DFT results

PET-OMat-S (machine-learned potential) predicts that HfMn2Zn3 (P4/mmm) (remark: not the ground state) has a bulk modulus B0 of 96 GPa.
SevenNet-l3i5+D3(BJ) (machine-learned potential) predicts that Hf2 S4 Se2 Sn1 (P3m1) has a bulk modulus B0 of 39 GPa.
PET-OMat-S (machine-learned potential) predicts that the Ru-Co-Ni compound Ru2Co3Ni (Pm) has a bulk modulus B0 of 191 GPa.
GFN1-xTB (tight binding) gives Mo3 S3 Se2 Te1 (P3m1) (remark: doubtful: it relaxed to a cell whose proportions differ from the given one's by over 8%) a bulk modulus B0 of 54 GPa.
EAM (force field) gives Co5Pd4Ni (P3m1) a bulk modulus B0 of 173 GPa.
PET-OMat-S (machine-learned potential) predicts that the Ta-Rh-Pt-Zn compound TaRhPtZn (I-4m2) has a bulk modulus B0 of 215 GPa.
GFN1-xTB (tight binding) predicts that fcc copper has a bulk modulus B0 of 72 GPa. In the lab, it shows a bulk modulus of 140 GPa (293 K, soft).
DFT-PBEsol predicts that Au1 O2 Sb1 (R-3m) has a bulk modulus B0 of 109 GPa.
MACE-MPA-0 (machine-learned potential) gives TiZrNiSi3 (Amm2) a bulk modulus B0 of 138 GPa.
PET-OMAD-S (machine-learned potential) gives potassium bismuth nitride (KBiN2) (Fd-3m) a bulk modulus B0 of 39 GPa.
DFT-HSE06 predicts that ordered In0.5Sc0.5BN2 (I-42m) has a bulk modulus B0 of 226 GPa.
PET-OMat-S (machine-learned potential) predicts that ordered Ti1.5Zr0.5BiP (P3m1) (on the lattice of Hf3ZrBi2P2) has a bulk modulus B0 of 64 GPa.
DFT-HSE06 gives the Pt-Cd compound PtCd3 (I4/mmm) a bulk modulus B0 of 104 GPa.
PET-OMat-S (machine-learned potential) predicts that the Nb-W compound Nb3W2 (C2/m) (on the lattice of V3W2) has a bulk modulus B0 of 452 GPa.
MACE-MPA-0 (machine-learned potential) predicts that Bi3 Ca8 O2 Sb1 (Amm2) has a bulk modulus B0 of 44 GPa.
DFT-PBEsol gives N1 O2 Zr6 (P-31m) a bulk modulus B0 of 171 GPa.
SOGGA predicts that zinc rhodium telluride (ZnRhTe) (F-43m) (on the lattice of MnRhTe) has a bulk modulus B0 of 137 GPa.
DFT (LDA) predicts that trimagnesium dinitride (Mg3N2) (P6_3/mmc) has a bulk modulus B0 of 116 GPa.
DFT-PBEsol gives niobium selenide (Nb3Se) (Pm-3n) a bulk modulus B0 of 180 GPa.
MACE-MPA-0 (machine-learned potential) predicts that strontium cadmium arsenide (SrCd2As2) (P-3m1) has a bulk modulus B0 of 48 GPa.
MEAM (force field) predicts that Mn2Co2Ni5 (C2/m) has a bulk modulus B0 of 183 GPa.
PET-OMAD-S (machine-learned potential) gives Sb2 Si1 Zn1 (Pna2_1) a bulk modulus B0 of 54 GPa.
SevenNet-l3i5 (machine-learned potential) gives lead vanadium oxide (Pb2V3O8) (C2/m) a bulk modulus B0 of 78 GPa.
GAM gives the Ti-Co-Pt-Zn compound TiCoPtZn (F-43m) (on the lattice of TiCoNiZn) a bulk modulus B0 of 246 GPa.